- zinc-blende SiGe in F-43m, interstitial vanadium (V, which isn't a vacancy), an ordered alloy, charge +2, spin 3/2, about Td symmetry, nucleus: Si with 4 Ge at 2.39 to 2.40 Å, 4.62 Å from the atom with the most spin, mean of 12 alike: HSE06 net spin on the atom (in its Voronoi cell) -0.003 electrons, net p spin on the atom (in its PAW sphere) -0.003 electrons
- diamond cubic Si in Fd-3m, Sn-Te pair (Sn_Si–Te_Si), charge +1, spin 1/2, about C3v symmetry, nucleus: Si with 4 Si at 2.35 to 2.36 Å, 5.76 Å from the atom with the most spin, mean of 6 alike: PBEsol on HSE06 geometries (remark: probably depends on the cell's size) net spin on the atom (in its Voronoi cell) 0.006 electrons
- hexagonal La2O3 in P-3m1, Al on La's site next to F on O's site, charge 0, spin 1/2, on the O site with 6 La at a mean 2.73 Å, about C1 symmetry, nucleus: La with 7 O at 2.33 to 2.87 Å, 3.7 Å from the atom with the most spin: PBEsol on HSE06 geometries (remark: the cell is far too small for this state) net spin on the atom (in its Voronoi cell) 0.100 electrons
- HfSiO4 in I41/amd, Al on Si's site next to Al on Si's site, charge -1, spin 1/2, about Cs symmetry, nucleus: Si with 4 O at 1.62 to 1.63 Å, 3.95 Å from the atom with the most spin: HSE06 (remark: this charge is never the stable one) net spin on the atom (in its Voronoi cell) 0.000 electrons
- monoclinic ZrO2, Nb-O pair (Nb_Zr–O_i), charge -2, spin 1/2, about C1 symmetry, nucleus: Zr with 8 O at 2.08 to 2.52 Å, 3.39 Å from the atom with the most spin: HSE06 net spin on the atom (in its Voronoi cell) 0.004 electrons, net s spin on the atom (in its PAW sphere) 0.002 electrons, net d spin on the atom (in its PAW sphere) 0.003 electrons
- monoclinic HfO2, S-Zr pair (S_O–Zr_Hf), charge -1, spin 1/2, on the O site with 3 Hf at a mean 2.08 Å, about C1 symmetry, nucleus: Zr with 6 O at 2.18 to 2.28 Å and 1 S at 2.40 Å, part of the defect and with the most spin: DD-PBE0 on HSE06 geometries net spin on the atom (in its Voronoi cell) 0.472 electrons
- bixbyite Y2O3, Fe at the Y position (Fe_Y), charge -2, spin 3/2, on the Y site with 6 O at a mean 2.28 Å, about C1 symmetry, nucleus: Y with 6 O at 2.25 to 2.36 Å, 3.2 Å from the atom with the most spin, mean of 2 alike: r2SCAN on HSE06 geometries net spin on the atom (in its Voronoi cell) -0.056 electrons
- ZrSiO4 in I41/amd, Y-H pair (Y_Zr–H_i), charge -1, spin 1/2, about C1 symmetry, nucleus: Zr with 8 O at 2.16 to 2.35 Å and 1 H at 2.55 Å, with the most spin: DD-PBE0 on HSE06 geometries (remark: this charge is never the stable one) net spin on the atom (in its Voronoi cell) 0.724 electrons